Calculated properties

V8Si8As7Te (P4mm), (001) surface, slab: large by RPBE → RPBE-calculated hydrogen adsorption energy ΔE_H* 0.03 eV, ΔE_OH* (RPBE) 0.35 eV, H adsorption energy minus OH adsorption energy (RPBE) -0.33 eV
tetragonal YNiSn3(112) surface (I4/mmm, tetragonal) by RPBE → RPBE-calculated hydrogen adsorption energy ΔE_H* -0.13 eV, ΔE_CH3* (RPBE) 0.77 eV, H adsorption energy minus CH3 adsorption energy (RPBE) -0.90 eV
PbLa3Sb4S12 (P1), (100) surface by RPBE (remark: relaxed again to a volume 11% larger than its try's) → RPBE-calculated hydrogen adsorption energy ΔE_H* -0.92 eV
tetragonal UPt6Sn(100) surface (P4/mmm, tetragonal) by RPBE → RPBE-calculated hydrogen adsorption energy ΔE_H* -0.18 eV, RPBE-calculated sulfur adsorption energy ΔE_S* -0.97 eV, RPBE adsorption energy difference E_ads(H) − E_ads(S) 0.79 eV
Sc2GeSe (R-3m), (10-14) surface by RPBE → RPBE-calculated hydrogen adsorption energy ΔE_H* 0.10 eV
monoclinic Cu3Ga4Se8(100) surface (C2, monoclinic) by RPBE (remark: relaxed again to a volume 10% larger than its try's) → RPBE-calculated hydrogen adsorption energy ΔE_H* -0.23 eV
NiSn (C2/m), (100) surface by RPBE → RPBE-calculated hydrogen adsorption energy ΔE_H* -0.38 eV
hexagonal Ti3SiN2(10-10) surface (P6_3/mmc, hexagonal) by RPBE → RPBE-calculated hydrogen adsorption energy ΔE_H* -0.14 eV
orthorhombic TaRh2(013) surface (Pnma, orthorhombic) by RPBE → RPBE-calculated hydrogen adsorption energy ΔE_H* -0.59 eV, RPBE-calculated sulfur adsorption energy ΔE_S* -2.32 eV, RPBE adsorption energy difference E_ads(H) − E_ads(S) 1.73 eV
rhombohedral Hf21TlGe2C14Sb12(0001) surface (R-3, rhombohedral), slab: large by RPBE → RPBE-calculated hydrogen adsorption energy ΔE_H* 0.06 eV
orthorhombic SrRuSn2(010) surface (Cmcm, orthorhombic), slab: large by RPBE → RPBE-calculated hydrogen adsorption energy ΔE_H* -0.13 eV, ΔE_CH3* (RPBE) 0.81 eV, H adsorption energy minus CH3 adsorption energy (RPBE) -0.94 eV
IrNb3Mo2Te8 (P1), (001) surface by RPBE (remark: relaxed again to a volume 8% larger than its try's) → RPBE-calculated hydrogen adsorption energy ΔE_H* -0.17 eV, RPBE-calculated sulfur adsorption energy ΔE_S* -0.15 eV, RPBE adsorption energy difference E_ads(H) − E_ads(S) -0.02 eV